First-principles data

| Compound | Space group | Method | Result |
|---|---|---|---|
| CeCuInS3 | Cmcm, no. 63 | DFT (r2SCAN) | 5d-projected electron count per Ce site in the occupied bands 2.2; 4f-projected electron count per Ce site in the occupied bands 1.0; normalized first moment of the occupied Ce 4f projected density of states about the VBM -1.28 eV; 3d-projected electron count per Cu site in the occupied bands 9.6; normalized first moment of the occupied Cu 3d projected density of states about the VBM -2.31 eV; 5s-projected electron count per In site in the occupied bands 1.9 |
| Pb4GdSb3O13 | R3m, no. 160 | DFT (r2SCAN) | 6s-projected electron count per Pb site in the occupied bands 1.8; normalized first moment of the occupied Pb 6s projected density of states about the VBM -5.51 eV; 6p-projected electron count per Pb site in the occupied bands 1.0; normalized first moment of the occupied Pb 6p projected density of states about the VBM -2.91 eV; 5d-projected electron count per Gd site in the occupied bands 1.2; normalized first moment of the occupied Gd 5d projected density of states about the VBM -3.05 eV |
| LaSbO2Se | Cmcm, no. 63 | DFT (r2SCAN) | 5p-projected electron count per Sb site in the occupied bands 1.6; normalized first moment of the occupied Sb 5p projected density of states about the VBM -4.26 eV; 2p-projected electron count per O site in the occupied bands 4.9; normalized first moment of the occupied O 2p projected density of states about the VBM -3.79 eV; 4p-projected electron count per Se site in the occupied bands 4.7; normalized first moment of the occupied Se 4p projected density of states about the VBM -1.03 eV |
| Mg2Cd2TeSe3 | C2, no. 5 | r²SCAN+rVV10 | 4p-projected electron count per Se site in the occupied bands 5.3; normalized first moment of the occupied Se 4p projected density of states about the VBM -1.87 eV |
| RbCoPuCl6 | P312, no. 149 | r²SCAN+U | 4p-projected electron count per Rb site in the occupied bands 6.0; normalized first moment of the occupied Rb 4p projected density of states about the VBM -9.99 eV; 3d-projected electron count per Co site in the occupied bands 7.2; normalized first moment of the occupied Co 3d projected density of states about the VBM -3.98 eV; 6d-projected electron count per Pu site in the occupied bands 1.7; 5f-projected electron count per Pu site in the occupied bands 5.2 |
| Ni5Zn2 | Cccm, no. 66 | DFT (r2SCAN) | 3d-projected electron count per Ni site in the occupied bands 8.9; band center ε_3d − E_F of occupied Ni states -1.86 eV; 3d-projected electron count per Zn site in the occupied bands 10; band center ε_3d − E_F of occupied Zn states -7.20 eV |
| Mn2PdCuSb2 | R3m, no. 160 | DFT (r2SCAN) | 5s-projected electron count per Sb site in the occupied bands 1.7; band center ε_5s − E_F of occupied Sb states -10.04 eV; 5p-projected electron count per Sb site in the occupied bands 4.0; band center ε_5p − E_F of occupied Sb states -3.66 eV |
| eta-Zr4Cu2O | - | DFT (r2SCAN) | 4d-projected electron count per Zr site in the occupied bands 3.1; band center ε_4d − E_F of occupied Zr states -1.83 eV; 3d-projected electron count per Cu site in the occupied bands 9.6; band center ε_3d − E_F of occupied Cu states -3.37 eV; 2p-projected electron count per O site in the occupied bands 4.8; band center ε_2p − E_F of occupied O states -7.13 eV |
| GdYO2Se | P3m1, no. 156 | DFT (r2SCAN) | 5d-projected electron count per Gd site in the occupied bands 1.4; normalized first moment of the occupied Gd 5d projected density of states about the VBM -3.38 eV; 4f-projected electron count per Gd site in the occupied bands 7.1; normalized first moment of the occupied Gd 4f projected density of states about the VBM -3.78 eV; 4d-projected electron count per Y site in the occupied bands 1.4; normalized first moment of the occupied Y 4d projected density of states about the VBM -3.33 eV |
| GaI3 | P2_1/c, no. 14 | r²SCAN+rVV10 | 4s-projected electron count per Ga site in the occupied bands 1.1; normalized first moment of the occupied Ga 4s projected density of states about the VBM -6.80 eV; 4p-projected electron count per Ga site in the occupied bands 1.8; 5p-projected electron count per I site in the occupied bands 5.1; normalized first moment of the occupied I 5p projected density of states about the VBM -1.53 eV |
| AgNiPd2O6 | C2/m | r²SCAN+U | 2p-projected electron count per O site in the occupied bands 4.8; band center ε_2p − E_F of occupied O states -4.07 eV |
| PdIrSe4 | P2/m, no. 10 | r²SCAN+rVV10 | 4d-projected electron count per Pd site in the occupied bands 8.8; band center ε_4d − E_F of occupied Pd states -3.65 eV; 5d-projected electron count per Ir site in the occupied bands 7.6; band center ε_5d − E_F of occupied Ir states -2.86 eV; 4p-projected electron count per Se site in the occupied bands 4.2; band center ε_4p − E_F of occupied Se states -3.54 eV |
| Rb2NaAlAs2 | Ibam | r²SCAN+rVV10 | 4p-projected electron count per Rb site in the occupied bands 6.0; normalized first moment of the occupied Rb 4p projected density of states about the VBM -12.01 eV; 3p-projected electron count per Al site in the occupied bands 1.9; 4s-projected electron count per As site in the occupied bands 1.6; normalized first moment of the occupied As 4s projected density of states about the VBM -9.62 eV; 4p-projected electron count per As site in the occupied bands 4.4 |
| Ba8RhAu3 | C222, no. 21 | DFT (r2SCAN) | 5p-projected electron count per Ba site in the occupied bands 6.0; band center ε_5p − E_F of occupied Ba states -14.45 eV; 4d-projected electron count per Rh site in the occupied bands 9.1; band center ε_4d − E_F of occupied Rh states -1.92 eV; 5d-projected electron count per Au site in the occupied bands 9.8; band center ε_5d − E_F of occupied Au states -4.89 eV |
| Tb2Co7B3 | P6/mmm, no. 191 | DFT (r2SCAN) | 5d-projected electron count per Tb site in the occupied bands 2.3; band center ε_5d − E_F of occupied Tb states -2.91 eV; 3d-projected electron count per Co site in the occupied bands 7.8; band center ε_3d − E_F of occupied Co states -2.41 eV; 2p-projected electron count per B site in the occupied bands 2.6; band center ε_2p − E_F of occupied B states -4.03 eV |
| MgInSn2 | P4/mmm, no. 123 | DFT (r2SCAN) | 5s-projected electron count per In site in the occupied bands 1.5; band center ε_5s − E_F of occupied In states -4.14 eV; 5p-projected electron count per In site in the occupied bands 1.5; band center ε_5p − E_F of occupied In states -4.24 eV; 5s-projected electron count per Sn site in the occupied bands 1.7; band center ε_5s − E_F of occupied Sn states -6.79 eV |
| CuFe(PO4)2 | P2_1/m, no. 11 | r²SCAN+U | 2p-projected electron count per O site in the occupied bands 5.0; normalized first moment of the occupied O 2p projected density of states about the VBM -3.12 eV |
| PbMgCdBr6 | P-31c, no. 163 | r²SCAN+rVV10 | 6s-projected electron count per Pb site in the occupied bands 2.0; normalized first moment of the occupied Pb 6s projected density of states about the VBM -6.39 eV; 6p-projected electron count per Pb site in the occupied bands 1.3; 4d-projected electron count per Cd site in the occupied bands 10; normalized first moment of the occupied Cd 4d projected density of states about the VBM -7.28 eV; 4p-projected electron count per Br site in the occupied bands 5.6 |
| Zn3InGaO6 | R3m, no. 160 | DFT (r2SCAN) | 3d-projected electron count per Zn site in the occupied bands 9.9; normalized first moment of the occupied Zn 3d projected density of states about the VBM -4.34 eV; 5s-projected electron count per In site in the occupied bands 0.5; normalized first moment of the occupied In 5s projected density of states about the VBM -4.93 eV; 5p-projected electron count per In site in the occupied bands 0.7; normalized first moment of the occupied In 5p projected density of states about the VBM -3.32 eV |
| SrLaMnN4 | P2_1/m, no. 11 | DFT (r2SCAN) | 5d-projected electron count per La site in the occupied bands 1.4; normalized first moment of the occupied La 5d projected density of states about the VBM -2.36 eV; 4f-projected electron count per La site in the occupied bands 0.2; normalized first moment of the occupied La 4f projected density of states about the VBM -1.23 eV; 3d-projected electron count per Mn site in the occupied bands 4.9; normalized first moment of the occupied Mn 3d projected density of states about the VBM -3.86 eV |
| ordered HfAs0.5P0.5 | R3m, no. 160 | DFT (r2SCAN) | 5d-projected electron count per Hf site in the occupied bands 3.1; band center ε_5d − E_F of occupied Hf states -3.53 eV; 4s-projected electron count per As site in the occupied bands 1.5; band center ε_4s − E_F of occupied As states -11.65 eV; 4p-projected electron count per As site in the occupied bands 3.8; band center ε_4p − E_F of occupied As states -3.61 eV |
| Cs2OsO2F4 | I4/mmm | DFT (r2SCAN) | 2p-projected electron count per F site in the occupied bands 5.6; normalized first moment of the occupied F 2p projected density of states about the VBM -4.26 eV |
| RbSrBiCl6 | P-31c | r²SCAN+rVV10 | 4p-projected electron count per Rb site in the occupied bands 6.0; normalized first moment of the occupied Rb 4p projected density of states about the VBM -8.52 eV; 6s-projected electron count per Bi site in the occupied bands 2.0; normalized first moment of the occupied Bi 6s projected density of states about the VBM -8.53 eV; 6p-projected electron count per Bi site in the occupied bands 1.8; 3p-projected electron count per Cl site in the occupied bands 5.6 |
| TaFeNiPt | Pmmm | DFT (r2SCAN) | 5d-projected electron count per Pt site in the occupied bands 8.9; band center ε_5d − E_F of occupied Pt states -4.65 eV |